Computed values

substitutional F at the O site in a-InGaZnO with In:Ga:Zn = 2:1:2, charge +1, as a fluoride ion, with F bonded to Zn at 2.00 Å, Zn at 2.11 Å, In at 2.24 Å by DFT (r2SCAN) (remark: a learned potential made the glass) -> ω_max of the defect (harmonic, host fixed) 390 1/cm, net Bader charge of that fluorine atom -0.80 e
tetragonal lead(II) titanate, interstitial W atom (W_i) by r²SCAN with HSE06 band edges (remark: a lower state may be missing; an unsure finite-size correction; the guest may have taken a host atom's site; such peaks were too low in GaN) -> luminescence peak if a centre of charge +5 captures a hole radiatively 0.85 eV
reaction IrCp(CO)2(g) + AlI3(g) + 1/2 H2(g) → IrAl(s) + CpH(g) + 2 CO(g) + 3/2 I2(g) by rev-vdW-DF2 (remark: this method missed its lab check, putting depositions too far uphill) -> electronic energy of reaction 2.06 eV, Gibbs free energy of reaction at 200 °C and 1 bar partial pressure of each gas 0.75 eV, Gibbs free energy of reaction at 300 °C and 1 bar partial pressure of each gas 0.49 eV, Gibbs free energy of reaction at 400 °C and 1 bar partial pressure of each gas 0.24 eV
gas-phase ion-pair formation e⁻ + HfMe2 → HfMe⁺ + CH3⁻ + e⁻ by B2GP-PLYP-D3(BJ)//ωB97X-D3(BJ) (remark: not checked against measurements; the spin-orbit correction may lower a closed shell slightly too much) -> reaction threshold energy from thermochemistry at 0 K 9.44 eV
aqueous conversion of [Ga(C4H4O5)(H2O)3]⁺ (octahedral, singlet, ligand bound by 1 alcohol OH and 2 carboxyl O, protonated at coordinated alcohol O) to [Ga(C4H4O5)(H2O)4]⁺ (octahedral, singlet, ligand bound by 1 alcohol O and 1 carboxyl O, protonated at carboxyl O), balanced by liquid water; ligand, in any protonation state: L-malate by ωB97M-V/SMD//B3LYP-D4 with no outer waters (remark: not checked against measurements) -> ΔG°(25 °C) 2.7 kJ/mol
perovskite modification of PbHfO3, R3c, cell relaxed at zero pressure, pseudocubic frame with a ≤ b ≤ c by DFT-LDA (remark: not checked against measurements) -> average bond angle at the anions bridging octahedra 160.4 degrees, maximum lattice angle deviation from 90° 0.1 degrees
Si(111), with one H on each top Si atom, etch step H2O2(g) → H2O (near the surface, with no covalent bond to it) + O (on a further Si and a further H), with the surface's Si-H parted (the first reaction of H2O2 near the Si-Si back bond of (*Si)Si(OH)3; once the site has reacted with 2 H2O), 1.15 nm² cell by transition-state theory on r²SCAN+rVV10 (remark: this method missed its lab check on barriers; another bond may react more easily) -> log10 reaction rate (s⁻¹ per free site, from gas, 1 Torr, 25 °C) 0.1, log10 reaction rate (s⁻¹ per free site, from gas, 1 Torr, 250 °C) 0.4, log10 reaction rate (s⁻¹ per free site, from gas, 1 Torr, 600 °C) 0.8, common logarithm of the rate coefficient in s⁻¹ for crossing the barrier from the adsorbed state at 25 °C 1.7, common logarithm of the rate coefficient in s⁻¹ for crossing the barrier from the adsorbed state at 250 °C 6.1, common logarithm of the rate coefficient in s⁻¹ for crossing the barrier from the adsorbed state at 600 °C 8.5
electron-impact polar dissociation of BS gas to S⁻ + B⁺ by PBE0-D3(BJ)//ωB97X-D3(BJ) (remark: not checked against measurements) -> reaction threshold energy from thermochemistry at 0 K 12.49 eV
the aqueous cleavage of the Si-Cl bond of SiH(SiH3)2-Cl (a cluster model of silicon after a halogen's etch) by F⁻, 3 further explicit waters, etchant at 1 mol/L, an alternative to the lowest path found, associative path by r²SCAN-D4/SMD//B3LYP-D4 (remark: this method missed its lab check; rough, as a constrained structure stands in for a saddle) -> Gibbs free energy barrier at 25 °C (largest rise from the reactants or any preceding minimum) 32.6 kJ/mol
O vacancy near the interface of m-HfO2(001) on a-SiO2, 0.2 Å into the monoclinic HfO2 from interface 1, at a site bonded to 2 Hf + 1 Si by hybrid DFT (HSE06) (remark: one site in one model) -> spin-only total magnetic moment of the supercell, charge state 0 0.00 μ_B, smallest Si-Hf spacing across the vacancy for defect charge 0 3.00 angstrom
W(110)-supported Sn5 cluster, lowest-energy structure found, unreacted with the surface by RPBE (remark: the same calculation in r2SCAN+rVV10 missed its lab check) -> energy per atom to break the cluster up completely into isolated adatoms on the surface 0.10 eV, adatom detachment energy (one atom, final state an isolated adatom) 0.00 eV, E_bind per atom, free-atom reference (positive = stable) 3.99 eV, energy to split into supported clusters of 3 and 2 atoms -0.04 eV
amorphous HfO2 with 6.7 OH per nm², intact adsorbed Si(OEt)4, coverage 0.84 per nm² by r²SCAN on r²SCAN+rVV10 geometries (remark: one small patch, and a learned potential made the glass; a bond of the surface opens) -> vacuum level (VL) shift due to the adsorbate, referenced to the adsorbate-free surface -0.40 eV
Al-substituted SiGe (F-43m, Si-site dopant fraction 6.25%, dopant concentration 1.5×10²¹ cm⁻³), ordered alloy, periodic dopants in charge state q = 0, undoped lattice parameters from r2SCAN, w/o SOC by LAK on r²SCAN geometries (remark: the same calculation in HSE06 missed its lab check) -> theoretical doping-induced change in the separation of the host-like conduction and valence band edges -0.079 eV
gaseous cyclo[CHCHCHCHCHCHCHCH] by PBE0-D3(BJ) -> C-H bond distance 1.09 angstrom, minimum C-C distance 1.330 angstrom, length of the longest C-C bond 1.46 angstrom
electron-impact ion-pair formation from gas-phase InF2(OH) yielding InF2⁺ and OH⁻ by PBE0-D3(BJ)//ωB97X-D3(BJ) (remark: not checked against measurements) -> reaction threshold energy from thermochemistry at 0 K 10.70 eV
clean copper (111) surface, ordered monolayer of the thiol C11H24OS (R-SH → RS* + ½ H2, R = 11-hydroxyundecyl), 2-molecule cell, 5.21 molecules/nm² by r²SCAN+rVV10 on rev-vdW-DF2 geometries (remark: not checked against measurements) -> φ (uncoated substrate) 4.95 eV